Within r2SCAN+rVV10 on r2SCAN geometries, an extra Ru atom in amorphous SrTiO3 (charge +4, Fermi level at mid-gap, mean over cells' lowest sites) (remark: not checked against measurements; a learned potential made the glass) is found to have a dissolution energy relative to bulk Ru of 2.66 eV and a dissolution energy with respect to a free Ru atom of -4.01 eV. a wurtzite Al0.67Sc0.33N(0001) film sandwiched between two W(110) electrodes under short-circuit boundary conditions (8 cation planes thick, ordered alloy with zigzag chains of the rarer cation, bcc W strained to fit the film, abrupt single-domain model, with 1/3 N added for each outermost cation at its top interface, at the bottom electrode) was studied in PBEsol on r2SCAN+rVV10 geometries (remark: the same calculation in r2SCAN+rVV10 missed its lab check; includes any change in the interface's bonding), where its switching-induced shift of the electron injection barrier (P away from minus toward the electrode) equals -0.48 eV. Within r2SCAN+rVV10 with HSE06 band edges + a hydrogenic model with r2SCAN's band mass, Na incorporated on the Ge sublattice (Na_Ge) in ordered GeSe0.25S0.75 [P-1] (an ordered alloy, on the 2i site with 3 S neighbours at a mean 2.44 Å) (remark: this method missed its lab check) is found to have a (0/-) defect level above the top of the valence band of 0.04 eV and a (0/-) defect level below the bottom of the conduction band of 1.57 eV. aqueous Hf–N bond cleavage by H2O2 (O–O bond intact) in the HfF3-NH2 cluster model of an oxidized hafnium nitride surface (3 further explicit waters, etchant at 1 mol/L, a path on which the metal first binds the new group) was studied in r2SCAN-D4/SMD//B3LYP-D4 (remark: this method missed its lab check; includes the metal's uptake of water; the metal may hold too few waters), where its Gibbs energy ΔG of the post-reactive complex relative to the reactants at infinite separation (25 °C) equals -178.6 kJ mol⁻¹. Al incorporated on the C sublattice (Al_C) in 4H-silicon carbide (4H polytype, hexagonal (h) C site, charge +3, 2 unpaired electrons, Al relaxed off the site, like an interstitial beside a vacancy, no free-carrier scattering, 1e20 defects/cm³, averaged over directions) was studied in r2SCAN + T-matrix and Boltzmann transport (remark: this method missed its lab check on dopants that give free carriers; the defect's scattering is probably a little low; leaves out scattering by the defect's spin or reorientation), where its phonon thermal conductivity at 300 K with defect-induced force-constant changes but no mass difference equals 158 W m⁻¹ K⁻¹. Within HSE06 on r2SCAN geometries, an O atom (bonded to 2 In and 2 Zn; 3.30 Å from the defect) at an O vacancy holding two H (charge 0; as two H on metals; the missing O was bonded to 4 Zn; nearest metals Zn at 1.9 Å, Zn at 1.9 Å, Zn at 2.3 Å, Zn at 2.4 Å and Zn at 3.1 Å) in amorphous In-Zn-O with In:Zn = 1:5 (remark: such values missed their lab check; a learned potential made the glass) is found to have a ¹⁷O NMR quadrupolar coupling parameter C_Q of -2.47 MHz. the second transition structure in the reaction where H3PO4 cleaves the Si–N bond of Si(NHSiH3)2(NH2)–NH2 (a molecular model of silicon nitride) in water (3 further explicit waters, etchant at 1 mol/L, associative path; at this point: 2 H transfers) was studied in ωB97M-V/SMD//B3LYP-D4, where its Wiberg index of the scissile Si–N bond to the leaving group equals 0.67, its IAO charge on the central Si atom equals 1.72 e and its partial charge on the leaving nitrogen from intrinsic atomic orbital analysis equals -0.94 e. Within r²SCAN, Ge_B at the B core of the 30° Shockley partial dislocation in boron arsenide [F-43m] (Burgers vector 1/6⟨112⟩, line along ⟨110⟩, glide plane (111), core structure: glide set, with its core atoms paired along the line, one defect per 13.5 Å of line) is found to have a nearest-neighbour distance of Ge in the bulk, charge state +1 of 2.32 angstrom and a Löwdin atomic charge on Ge in the bulk (q = +1) of 0.14 e. Within r2SCAN-D4/SMD//B3LYP-D4, Ti-N bond scission of Ti(NH2)3-NHTi(NH2)3 by HCl in water, as a cluster model of nitrogen-rich Ti nitride (3 further explicit waters, etchant at 1 mol/L, its parts already together, direct path with no adduct) (remark: this method missed its lab check; the change with temperature is unreliable; the metal has fewer neighbors than in many solids, so may react far more easily than its film; the metal may hold too few waters; ωB97M-V's barriers on metals are below measured ones; forms with a further bridge, which can be much lower, were left out) is found to have a log₁₀(k_TST/s⁻¹) per bond (80 °C, [preassociated etchant] = 1 M) of 3.2. OH⁻ attack on a Cd(OH)(H2O)2-SeH cluster representing CdSe with Cd–Se bond rupture in aqueous medium (3 further explicit waters, etchant at 1 mol/L, hydrolysis) was studied in ωB97M-V/SMD//B3LYP-D4 (remark: this method missed its lab check; the metal has fewer neighbors than in many solids, so may react far more easily than its film; the metal may hold too few waters; ωB97M-V's barriers on metals are below measured ones), where its maximum Gibbs energy rise from the reactants or any minimum to a later transition state at 25 °C equals 57.8 kJ mol⁻¹ and its log10 of the Eyring rate constant per bond (s⁻¹) at 25 °C and 1 M etchant equals 2.7. Within ωB97X-D3(BJ), the reactant complex of the gas-phase abstraction Ir(EtCp)(CO)2 + Cl → Ir(cyclo[C(CH2CH2)CHCHCHCH])(CO)2 + HCl (doublet) is found to have an interatomic distance R(C-H) for the bond cleaved during the reaction of 1.10 angstrom, a C–H Mayer BO (bond cleaved in the reaction) of 0.96, a distance between the Cl and H atoms that become bonded in the reaction of 2.98 angstrom and a Cl-H Mayer bond order (bond formed by the reaction) of 0.00. Within RPBE, Mo diffusion along the coincidence interface of Ru(0001) with Si-terminated 3C-SiC(111) (matched at 4:3 surface cells, rotated by 30°, SiC strained by 1.4% and 1.4%) (remark: the same calculation in r2SCAN missed its lab check; an idealized interface) is found to have a Q ∥ [2-1-10] (incl. any defect formation) of 4.15 eV, a Q ∥ [01-10] (incl. any defect formation) of 4.15 eV, a minimum activation energy over directions, referenced to bulk diffusion of -0.75 eV and a minimum Q_gb plus segregation energy, relative to lattice diffusion of -1.12 eV.